Formula & Case & Method & Highest occupied molecular orbital energy at a separation of 0.7 Å [eV] & Highest occupied molecular orbital energy at a separation of 0.8 Å [eV] & Highest occupied molecular orbital energy at a separation of 0.9 Å [eV] & Highest occupied molecular orbital energy at a separation of 1 Å [eV] & Highest occupied molecular orbital energy at a separation of 1.1 Å [eV] & Highest occupied molecular orbital energy at a separation of 1.2 Å [eV] \\
\hline
isolated neutral Kr–Nb atom pair & in the lowest electronic state located & scalar-relativistic r2SCAN & -3.95 & -4.11 & -4.25 & -4.12 & -3.95 & -4.02 \\